low-cristobalite SiO₂(101) (single-silanol coverage: 4.9 nm⁻²), band of the O-H stretch of hydrogen-bonded OH bonded to Si (one mode per cell) at the reacting site after the step B-O-H* + HfCl4 → B-O-HfCl3* + HCl (earlier: BCl3 binds at O-H and loses Cl as HCl, then H2O replaces the grafted group's Cl with OH, releasing HCl (twice)), supercell cross-section 1.6 nm²
functional: GGA-PBEsol
remark: not checked against measurements; the product may have lower forms
IR band intensity per simulation cell (electric field along the surface normal): 280 km/mol